Within r²SCAN, Pd2Au2Zn5 [P-1, triclinic] is found to have a 44 component of the elastic stiffness tensor in Voigt notation of 42.4 GPa, a 55 component of the elastic stiffness tensor in Voigt notation of 37.6 GPa, a 66 component of the elastic stiffness tensor in Voigt notation of 24.0 GPa, a 14 component of the elastic stiffness tensor in Voigt notation of -3.5 GPa, a 15 component of the elastic stiffness tensor in Voigt notation of -8.1 GPa and a 16 component of the elastic stiffness tensor in Voigt notation of 18.9 GPa.
Within r²SCAN, Sm2GaSbO7 [Imma] is found to have an effective hole mass parallel to a of 1.9 m_0, a hole effective mass along b of 3.2 m_0 and a c-axis hole mass m_h,c of 6.5 m_0.
RbCu2SnCl8 [P-1] was studied in HSE, where its calculated direct band gap equals 1.07 eV and its calculated band gap including spin-orbit coupling equals 1.01 eV.
MgCuAg2 [Fm-3m, cubic] was studied in r²SCAN, where its formation energy per atom equals -0.04 eV per atom.